[DFT (PBEsol)] ordered Sc0.5Al0.5N (space group #12), neutral point defect V_Sc, simulation box of 32 atoms (remark: doubtful): M_tot per cell = 0.148 μB, maximum site-projected spin moment = 0.047 μB
[PW91] Sc3In2N5 (space group C2/m), neutral In vacancy, 30-atom cell (remark: doubtful: the moment doesn't fit the electron count, so bands are partly filled on this k-mesh): M_tot per cell = 2.119 μB, maximum site-projected spin moment = 0.249 μB
[HSE06 hybrid DFT] Sn2Ge5Si5 (space group #156), neutral point defect V_Ge (site 1 of 5), simulation box of 36 atoms: M_tot per cell = 0.000 μB, maximum site-projected spin moment = 0.000 μB
[DFT-LDA] scandium gallium aluminum nitride (ScGa2Al3N6) (space group #8), neutral point defect V_N (site 2 of 6), simulation box of 36 atoms (remark: doubtful): M_tot per cell = 0.326 μB, maximum site-projected spin moment = 0.039 μB
[DFT-LDA] ordered Ga0.8Al0.2As (space group #8), neutral point defect V_As (site 3 of 5), simulation box of 30 atoms (remark: doubtful): M_tot per cell = 0.265 μB, maximum site-projected spin moment = 0.023 μB
[PBEsol+D3] ordered Ga0.5Al0.5N (space group #166), neutral point defect N_i, simulation box of 32 atoms: M_tot per cell = 0.903 μB, maximum site-projected spin moment = 0.089 μB
[DFT (PBEsol)] Na14Mn2O9 (space group P-3), neutral Na vacancy (site 3 of 3), 25-atom cell: M_tot per cell = 8.937 μB, maximum site-projected spin moment = 3.885 μB
[BLYP] ordered W0.5Mo0.5O3 (space group #99), neutral point defect V_O (next to 1 W), simulation box of 32 atoms: M_tot per cell = 0.001 μB, maximum site-projected spin moment = 0.000 μB
[r²SCAN+rVV10] GeSi2O6 (space group #5), neutral point defect Cu_i, simulation box of 36 atoms: M_tot per cell = 1 μB, maximum site-projected spin moment = 0.258 μB
[DFT (PBE)] ordered Mg0.5Zn0.5F2 (space group #65), point defect Ga_Zn, 1 out of 4 (remark: doubtful: the moment doesn't fit the electron count, so bands are partly filled on this k-mesh): M_tot per cell = 0.652 μB, maximum site-projected spin moment = 0.315 μB
[r2SCAN meta-GGA] indium scandium aluminum nitride (InScAlN3) (space group #156), point defect Zn_Al, 1 out of 4: M_tot per cell = 0.999 μB, maximum site-projected spin moment = 0.141 μB
[DFT (PBEsol)] AuBr (space group Fddd), Te substituting for Br, under +2% of biaxial strain in the (110) plane, 1 in 16: M_tot per cell = 1 μB, maximum site-projected spin moment = 0.366 μB